Q: What does RPBE//rev-vdW-DF2 give for an adlayer of OH on the Si termination of CoSi$_{2}$(111) (simulation cell of 1.12 nm² in the surface plane) (remark: not checked against measurements; the surface itself rearranges; lies above a mixture of thinner and denser layers in rev-vdW-DF2; the thin slab's top layer has slid)?
A: The mean formation energy per adsorbate (5.4 per nm², against H2O(g) and H2(g)) is -0.60 eV, the mean formation energy per adsorbate (8.1 per nm², against H2O(g) and H2(g)) is -0.71 eV and the mean formation energy per adsorbate (9.9 per nm², against H2O(g) and H2(g)) is -0.59 eV.

Q: What does optB88-vdW//rev-vdW-DF2 give for an adlayer of SiH3 on Si/Ti-terminated C54-TiSi2(131) (axes a < b < c) (1.11 nm² cell) (remark: not checked against measurements; at best metastable in rev-vdW-DF2)?
A: The mean formation energy per adsorbate (7.2 per nm², against SiH4(g) and H2(g)) is -0.54 eV.

Q: What does r²SCAN+rVV10//rev-vdW-DF2 give for an adlayer of Me-amd on Ru(0001) (1.02 nm² cell, Me-amd: N,N'-dimethylacetamidinate) (remark: not checked against measurements)?
A: The mean formation energy per adsorbate (1.0 per nm², against CH4(g), NH3(g) and H2(g)) is 2.87 eV, the mean formation energy per adsorbate (2.0 per nm², against CH4(g), NH3(g) and H2(g)) is 3.02 eV, the mean formation energy per adsorbate (2.9 per nm², against CH4(g), NH3(g) and H2(g)) is 3.17 eV and the mean formation energy per adsorbate (3.9 per nm², against CH4(g), NH3(g) and H2(g)) is 3.34 eV.

Task: estimate the optB88-vdW//rev-vdW-DF2 result for CH$_{3}$CH(CH$_{2}$)CH$_{3}$* on Al/Co-terminated CoAl(110) (simulation cell of 0.91 nm² in the surface plane) (remark: not checked against measurements; a forced packing, past saturation).
Answer: mean formation energy per adsorbate (6.6 per nm², against CH4(g) and H2(g)) 3.48 eV

Task: estimate the optB88-vdW//rev-vdW-DF2 result for CH$_{3}$C overlayer on tetragonal MoSi$_{2}$(112) with Si termination (simulation cell of 1.24 nm² in the surface plane) (remark: not checked against measurements; lies above a mixture of thinner and denser layers in rev-vdW-DF2).
Answer: mean formation energy per adsorbate (4.0 per nm², against CH4(g) and H2(g)) 1.53 eV

Q: What does optB88-vdW//rev-vdW-DF2 give for O adlayer on the Si-terminated t-WSi$_{2}$(112) surface (simulation cell of 1.24 nm² in the surface plane) (remark: not checked against measurements; the surface itself rearranges; may be far too high, as forms that rebuild the surface were set aside)?
A: The mean formation energy per adsorbate (12.1 per nm², against O2(g)) is -3.89 eV, the mean formation energy per adsorbate (12.9 per nm², against O2(g)) is -3.88 eV, the mean formation energy per adsorbate (14.5 per nm², against O2(g)) is -3.82 eV and the mean formation energy per adsorbate (16.1 per nm², against O2(g)) is -3.77 eV.

Q: What does RPBE//rev-vdW-DF2 give for an adlayer of atomic Rh on Rh(111) (1.01 nm² cell) (remark: not checked against measurements; lies above a mixture of thinner and denser layers in rev-vdW-DF2)?
A: The mean formation energy per adsorbate (4.0 per nm², against Rh(s)) is 0.82 eV, the mean formation energy per adsorbate (6.0 per nm², against Rh(s)) is 0.64 eV, the mean formation energy per adsorbate (7.9 per nm², against Rh(s)) is 0.45 eV, the mean formation energy per adsorbate (9.9 per nm², against Rh(s)) is 0.37 eV, the mean formation energy per adsorbate (11.9 per nm², against Rh(s)) is 0.23 eV and the mean formation energy per adsorbate (13.9 per nm², against Rh(s)) is 0.13 eV.

Task: estimate the rev-vdW-DF2 result for the NH* adlayer on β-Mo$_{2}$N(001) (Mo/N termination) (simulation cell of 1.08 nm² in the surface plane) (remark: not checked against measurements).
Answer: mean formation energy per adsorbate (0.9 per nm², against NH3(g) and H2(g)) -0.87 eV, mean formation energy per adsorbate (3.7 per nm², against NH3(g) and H2(g)) -0.63 eV, mean formation energy per adsorbate (5.6 per nm², against NH3(g) and H2(g)) -0.36 eV, mean formation energy per adsorbate (6.5 per nm², against NH3(g) and H2(g)) -0.27 eV and mean formation energy per adsorbate (16.7 per nm², against NH3(g) and H2(g)) 0.48 eV

Task: estimate the RPBE//rev-vdW-DF2 result for an adlayer of CH3C on Mo(111) (1.2 nm² cell) (remark: a forced packing, past saturation).
Answer: mean formation energy per adsorbate (11.6 per nm², against CH4(g) and H2(g)) 3.02 eV

Task: estimate the rev-vdW-DF2 result for atomic fluorine adsorbed as a layer on Si-terminated Mo$_{3}$Si(110) (simulation cell of 1.35 nm² in the surface plane) (remark: not checked against measurements; the surface itself rearranges; may be far too high, as forms that rebuild the surface were set aside).
Answer: mean formation energy per adsorbate (17.7 per nm², against F2(g)) -3.58 eV and mean formation energy per adsorbate (19.2 per nm², against F2(g)) -3.51 eV

Q: What does rev-vdW-DF2 give for NH* on Co/Si-terminated CoSi(100) (simulation cell of 1.17 nm² in the surface plane) (remark: not checked against measurements; the surface itself rearranges)?
A: The mean formation energy per adsorbate (17.9 per nm², against NH3(g) and H2(g)) is 0.57 eV and the mean formation energy per adsorbate (20.5 per nm², against NH3(g) and H2(g)) is 0.69 eV.

Task: estimate the RPBE//rev-vdW-DF2 result for NH$_{2}$* on Ni/Si-terminated NiSi(111) (simulation cell of 1.16 nm² in the surface plane) (remark: not checked against measurements; the surface itself rearranges).
Answer: mean formation energy per adsorbate (12.1 per nm², against NH3(g) and H2(g)) 0.14 eV

Q: What does rev-vdW-DF2 give for an adlayer of CuCp on Al-terminated θ-CuAl2(001) (simulation cell of 1.83 nm² in the surface plane) (remark: not checked against measurements)?
A: The mean formation energy per adsorbate (0.5 per nm², against Cu(s), CH4(g) and H2(g)) is 5.33 eV, the mean formation energy per adsorbate (1.6 per nm², against Cu(s), CH4(g) and H2(g)) is 5.27 eV, the mean formation energy per adsorbate (2.7 per nm², against Cu(s), CH4(g) and H2(g)) is 5.24 eV and the mean formation energy per adsorbate (3.3 per nm², against Cu(s), CH4(g) and H2(g)) is 5.41 eV.

Q: What does RPBE//rev-vdW-DF2 give for a layer of Cl* adatoms on Si-terminated HfSi(210) (axis convention b < c < a) (simulation cell of 1.07 nm² in the surface plane) (remark: not checked against measurements)?
A: The mean formation energy per adsorbate (0.9 per nm², against Cl2(g)) is -2.36 eV, the mean formation energy per adsorbate (3.7 per nm², against Cl2(g)) is -2.27 eV, the mean formation energy per adsorbate (5.6 per nm², against Cl2(g)) is -1.98 eV and the mean formation energy per adsorbate (7.5 per nm², against Cl2(g)) is -1.76 eV.

Q: What does rev-vdW-DF2 give for CH adsorbed on W(110) (simulation cell of 1.14 nm² in the surface plane) (remark: at best metastable in rev-vdW-DF2; lies above a mixture of thinner and denser layers in rev-vdW-DF2)?
A: The mean formation energy per adsorbate (11.4 per nm², against CH4(g) and H2(g)) is 0.64 eV.

Task: estimate the optB88-vdW//rev-vdW-DF2 result for the MeCp/Ir(211) adlayer (simulation cell of 1.82 nm² in the surface plane) (remark: not checked against measurements).
Answer: mean formation energy per adsorbate (0.5 per nm², against CH4(g) and H2(g)) 3.63 eV, mean formation energy per adsorbate (1.1 per nm², against CH4(g) and H2(g)) 3.67 eV, mean formation energy per adsorbate (1.6 per nm², against CH4(g) and H2(g)) 3.78 eV, mean formation energy per adsorbate (2.2 per nm², against CH4(g) and H2(g)) 3.89 eV, mean formation energy per adsorbate (2.7 per nm², against CH4(g) and H2(g)) 4.33 eV and mean formation energy per adsorbate (3.3 per nm², against CH4(g) and H2(g)) 4.74 eV

Task: estimate the RPBE//rev-vdW-DF2 result for an adlayer of atomic N on Si-terminated MnP-type RhSi(011) (axes b < a < c) (simulation cell of 1.58 nm² in the surface plane) (remark: not checked against measurements; the surface itself rearranges; at best metastable in rev-vdW-DF2; lies above a mixture of thinner and denser layers in rev-vdW-DF2; the program warned about an electronic state).
Answer: mean formation energy per adsorbate (13.3 per nm², against N2(g)) 1.15 eV

Q: What does r²SCAN+rVV10//rev-vdW-DF2 give for an adlayer of RuCp on Al-terminated RuAl(100) (simulation cell of 1.61 nm² in the surface plane) (remark: not checked against measurements)?
A: The mean formation energy per adsorbate (0.6 per nm², against Ru(s), CH4(g) and H2(g)) is 5.61 eV, the mean formation energy per adsorbate (1.2 per nm², against Ru(s), CH4(g) and H2(g)) is 5.55 eV, the mean formation energy per adsorbate (1.9 per nm², against Ru(s), CH4(g) and H2(g)) is 5.51 eV, the mean formation energy per adsorbate (2.5 per nm², against Ru(s), CH4(g) and H2(g)) is 5.48 eV, the mean formation energy per adsorbate (3.1 per nm², against Ru(s), CH4(g) and H2(g)) is 5.52 eV and the mean formation energy per adsorbate (3.7 per nm², against Ru(s), CH4(g) and H2(g)) is 5.61 eV.

Task: estimate the rev-vdW-DF2 result for an adlayer of SiH$_{3}$ on the Si termination of NbSi$_{2}$(10$\bar{1}$2) (simulation cell of 1.53 nm² in the surface plane) (remark: not checked against measurements; at best metastable in rev-vdW-DF2).
Answer: mean formation energy per adsorbate (9.8 per nm², against SiH4(g) and H2(g)) -0.13 eV

Q: What does RPBE//rev-vdW-DF2 give for CHC adsorbed on Cu(111) (simulation cell of 0.9 nm² in the surface plane) (remark: at best metastable in rev-vdW-DF2)?
A: The mean formation energy per adsorbate (10.0 per nm², against CH4(g) and H2(g)) is 5.05 eV.

Q: What does RPBE//rev-vdW-DF2 give for layer of C adatoms on the (110) surface of NiAl with mixed Al-Ni termination (simulation cell of 0.94 nm² in the surface plane) (remark: not checked against measurements; the surface itself rearranges; lies above a mixture of thinner and denser layers in rev-vdW-DF2)?
A: The mean formation energy per adsorbate (5.3 per nm², against CH4(g) and H2(g)) is 3.03 eV.

Task: estimate the optB88-vdW//rev-vdW-DF2 result for layer of O adatoms on the (111) surface of Ni (simulation cell of 0.85 nm² in the surface plane) (remark: not checked against measurements; a forced packing, past saturation).
Answer: mean formation energy per adsorbate (18.9 per nm², against O2(g)) -1.01 eV

Task: estimate the RPBE//rev-vdW-DF2 result for an adlayer of NH$_{2}$ on the Al termination of Al$_{3}$Ti(110) (simulation cell of 1.4 nm² in the surface plane) (remark: not checked against measurements; the surface itself rearranges).
Answer: mean formation energy per adsorbate (8.6 per nm², against NH3(g) and H2(g)) -0.35 eV, mean formation energy per adsorbate (10.0 per nm², against NH3(g) and H2(g)) -0.30 eV and mean formation energy per adsorbate (11.4 per nm², against NH3(g) and H2(g)) -0.25 eV

Task: estimate the RPBE//rev-vdW-DF2 result for an adlayer of CHC on the Al termination of Al$_{3}$Ta(110) (simulation cell of 1.4 nm² in the surface plane) (remark: not checked against measurements; the surface itself rearranges; a forced packing, past saturation).
Answer: mean formation energy per adsorbate (12.9 per nm², against CH4(g) and H2(g)) 4.82 eV